Li2BrI (space group Cm) | PET-OMat-S+D3(BJ) (machine-learned potential) | enthalpy of formation -1.61 eV atom⁻¹
MgBa2P2 (space group Cmc21) | HSE06 | enthalpy of formation -1.14 eV atom⁻¹